DFT results

NiPd3Cu4 (space group Immm) was studied in r²SCAN, where its plasma frequency equals 5.50 eV, its rms Fermi velocity equals 4.77 ×10⁵ m/s, its resistivity times mean free path equals 9.49 ×10⁻¹⁶ Ω m², its lowest plasma frequency equals 4.91 eV, its highest plasma frequency equals 5.99 eV and its resistivity times mean free path along best axis equals 7.45 ×10⁻¹⁶ Ω m². filled skutterudite Ru4LaP12 was studied in r²SCAN, where its plasma frequency equals 1.55 eV, its rms Fermi velocity equals 2.12 ×10⁵ m/s and its resistivity times mean free path equals 50.9 ×10⁻¹⁶ Ω m².